DFT-HSE06 run on Mg3ZnO4 [P4/mmm] finished: calculated energy gap = 4.5 eV
r2SCAN0 run on Al3 As1 P2 [C222, No. 21], 1.5 GPa finished: calculated energy gap = 2.8 eV
DFT (LDA) run on Sc-Hf-Cu compound Sc₂HfCu [P4/mmm, No. 123], +0.5% [001] uniaxial strain finished: DOS within ~0.2 eV of EF = 0.988 states/eV per atom, average vF = 2.883 10⁵ m/s
DFT-r2SCAN run on Mg2GaPN4 [Pmn21], -1.6% biaxial strain in the (001) plane (remark: without LO-TO splitting) finished: maximum zone-center phonon frequency (no LO-TO splitting) = 946 cm-1